DFT results

We ran optB88-vdW on a neutral Ru vacancy in ZrRu<sub>2</sub>Si<sub>2</sub> (space group I4/mmm, tetragonal) (supercell size: 25 atoms, reference: pure elements) (remark: doubtful: it includes the strain energy of another functional's geometry) and found that its formation energy E<sub>f</sub> is 1.7 eV. When substitutional O on the N site (next to 3 Nb and 3 Ta) in HfTaNb<sub>4</sub>N<sub>6</sub> (space group P-6m2, hexagonal) (1 of 24 replaced) is calculated with r²SCAN, the lattice parameter a is 2.986 angstrom, the unit-cell parameter c is 16.79 angstrom, the doped-site bond distance d<sub>avg</sub>, averaged over the 6 nearest neighbours is 2.257 angstrom and the volumetric strain based on volume per atom is 0.200 %.